Computed values

NH3* → NH2* + H* on Mo(110) precovered with 2.7 CH2CHCH2/nm² (in-plane cell area 1.12 nm²) was studied in harmonic transition-state theory on optB88-vdW//rev-vdW-DF2 (remark: the same calculation in rev-vdW-DF2 missed its lab check on clean surfaces' barriers; the barrier may be too high, as the path starts above the reactants' lowest state; any barrier to entering the layer is left out), where its log₁₀ of the reaction probability per gas-surface collision at 300 °C, without blocking by the layer equals -2.5.
the reaction Ru(Me-amd)2(CO)2* → Ru(Me-amd)(CO)2* + Me-amd* on Ru(0001) precovered with 10.1 H per nm² (1.59 nm² cell, Me-amd: N,N'-dimethylacetamidinate) was studied in harmonic transition-state theory on RPBE//rev-vdW-DF2 (remark: the search may have missed a lower arrangement of the layer; DFT didn't follow the whole path; may be too fast, as any rise to the separated fragments isn't counted), where its log₁₀ of the reaction probability per gas-surface collision at 300 °C, without blocking by the layer equals -17.3.
Within harmonic transition-state theory on rev-vdW-DF2, the reaction Rh(C2H4)2(Cp)* → Rh(cyclo[CCHCHCHCH])(C2H4)2* + H* on Rh(111) precovered with 5.1 H per nm² (1.57 nm² cell) (remark: this method missed its lab check on clean surfaces' barriers; any barrier to entering the layer is left out; may be too fast, as any rise to the separated fragments isn't counted) is found to have a log₁₀ of the reaction probability per gas-surface collision at 300 °C, without blocking by the layer of 0.0.